DFT results

FeNi3Al intermetallic (C2/m)
functional: DFT (r2SCAN)
mean Bader charge (Fe): 0.00 e
mean Bader charge (Ni): -0.62 e
mean Bader charge (Al): 1.87 e